DFT results

When HfZr<sub>2</sub>Fe<sub>4</sub>As<sub>4</sub> (Pm) is calculated with r2SCAN, the N_5d(E<sub>F</sub>) of Hf in states/(eV·Hf atom) is 0.32, the N_4d(E<sub>F</sub>) of Zr in states/(eV·Zr atom) is 0.36, the N_3d(E<sub>F</sub>) of Fe in states/(eV·Fe atom) is 0.39, the N_4s(E<sub>F</sub>) of As in states/(eV·As atom) is 0.007 and the N_4p(E<sub>F</sub>) of As in states/(eV·As atom) is 0.070. We ran r2SCAN on Ag<sub>2</sub>PdF<sub>4</sub> (P2<sub>1</sub>/c) and found that its valence-band separation E<sub>v1</sub> − E<sub>v2</sub> is 0.26 eV. When RbLuHgS3 (Cmcm) is calculated with r²SCAN+rVV10 shifted to the HSE06 gap, the RI at 589 nm (along a) is 2.39, the refractive index along the b axis at 589 nm is 2.28 and the refractive index along the c axis at 589 nm is 2.56. We ran HSE06 on Na6PdCl8 (Fm-3m) and found that its calculated E<sub>g</sub> is 2.59 eV. When Y<sub>2</sub>Au<sub>3</sub>Si<sub>2</sub> (C2/m) is calculated with r2SCAN, the C44 is 43.5 GPa, the C55 is 43.2 GPa, the C66 is 59.6 GPa, the C15 is 2.5 GPa, the C25 is -1.3 GPa and the C35 is -0.6 GPa. When YAg<sub>3</sub>Ga<sub>3</sub> (P2<sub>1</sub>/m) is calculated with r2SCAN, the DOS at E<sub>F</sub> is 0.32 per eV per atom. We ran r2SCAN on Pd<sub>8</sub>Zn<sub>2</sub>Al (C2/m) and found that its intraband plasma frequency is 4.40 eV, its v<sub>F</sub>,rms is 6.10 ×10⁵ m/s, its ρ<sub>0λ</sub> product is 16.9 ×10⁻¹⁶ Ω m², its lowest free-carrier plasma energy is 3.53 eV, its largest intraband plasma frequency is 5.05 eV and its product of bulk resistivity and mean free path (ρ<sub>0λ</sub>) along the optimal axis is 13.6 ×10⁻¹⁶ Ω m². We ran r2SCAN on CoInTiS<sub>3</sub> (P2<sub>1</sub>/m) and found that its largest sphere-integrated spin magnetic moment is 1.73 Bohr magnetons. When Ba3InSb3 (Cmce) is calculated with r²SCAN+rVV10, the E_above_hull is 0.0 meV per atom, the cohesive energy (E<sub>coh</sub>) is 3.65 eV per atom, the crystallographic density D<sub>x</sub> is 5.28 g/cm3 and the ΔE<sub>f</sub> with SOC is -1.121 eV per atom. We ran r²SCAN+U on Sr4ScMoO8 (P2/m) and found that its Neel temperature is 6.8 K, its MFA critical temperature T<sub>c</sub> is 9.2 K, its paramagnetic Curie temperature θ<sub>p</sub> is 1.8 K, its total magnon bandwidth W<sub>mag</sub> is 6.7 meV, its maximum magnon velocity is 2.0 km/s and its slowest magnon speed is 1.2 km/s. We ran r2SCAN on Sc<sub>2</sub>RhIr (Fm-3m) and found that its C11 is 251 GPa, its C12 is 123 GPa and its C44 is 72.4 GPa. When K<sub>2</sub>NaLiS<sub>2</sub> (Ibam) is calculated with r2SCAN, the average atomic basin volume of potassium from Bader analysis is 22.6 Å³, the average atomic basin volume of sodium from Bader analysis is 9.2 Å³, the average atomic basin volume of lithium from Bader analysis is 3.8 Å³ and the average atomic basin volume of sulfur from Bader analysis is 41.9 Å³. We ran r2SCAN on LuCo<sub>3</sub>B<sub>2</sub> (P6/mmm) and found that its total magnetic moment per atom is 0.05 μ_B/atom. We ran r²SCAN+rVV10 on Cu2HgSnTe2S2 (Fmm2, orthorhombic) and found that its Sn 5p PDOS per atom integrated over occupied states is 2.1, its Te 5s PDOS per atom integrated over occupied states is 1.8, its band center ε_5s − E<sub>F</sub> of occupied Te states is -11.75 eV, its Te 5p PDOS per atom integrated over occupied states is 4.6, its band center ε_5p − E<sub>F</sub> of occupied Te states is -3.16 eV and its S 3p PDOS per atom integrated over occupied states is 4.8. When In<sub>5</sub>BrCl<sub>4</sub> (I4/m) is calculated with r²SCAN + SOC, the band gap E<sub>g</sub> including spin-orbit coupling (r2SCAN) is 1.38 eV. We ran r2SCAN on ScNi<sub>4</sub>Cu<sub>2</sub> (I4/mmm) and found that its shortest Ni–Ni bond length is 2.35 Å, its shortest Cu–Cu bond length is 2.36 Å and its shortest Sc–Ni distance is 2.59 Å.